DFT results

SevenNet-0+D3(BJ) (machine-learned potential) gives C_O (4-fold site) in bridgmanite (magnesium metasilicate) (space group Pnma) (1 in every 24 substituted) an energy of substitution of 7.96 eV.
r2SCAN+D3(BJ) predicts that Se_Te (site 5 of 5) in Hf3STe5 (space group P3m1) (1 in every 20 substituted) has an energy of substitution of -0.75 eV.
PBEsol predicts that Ni_Co in MnCo2CSn (space group P4/mmm) (1 in every 12 substituted) (remark: doubtful) has an energy of substitution of 0.05 eV.
optB88-vdW predicts that Mg substituting for Al (site 4 of 4) in Ga4Al4AsSb7 (space group Cm) (1 in 12) (remark: doubtful: it includes the strain energy of another functional's geometry) has an energy of substitution of 0.32 eV.
HSE06 predicts that Ti_Y in Y2Pt9Sb (space group P4/mmm) (1 in every 4 substituted) (remark: doubtful: it includes the strain energy of another functional's geometry) has an energy of substitution of 0.75 eV.
TM gives Hg_Tl (6-fold site) in Nb2Tl5S4Cl9 (space group Immm) (1 in every 10 substituted) (remark: doubtful: it includes the strain energy of another functional's geometry) an energy of substitution of 1.94 eV.
r2SCAN+SOC gives In_Mg (site 2 of 2) in Mg3Zn4O7 (space group Imm2) (1 in every 6 substituted) (remark: doubtful: it includes the strain energy of another functional's geometry) an energy of substitution of 3.57 eV.
r2SCAN predicts that Tl_In in In2GaAl4P7 (space group Imm2) (1 in every 4 substituted) has an energy of substitution of 1.10 eV.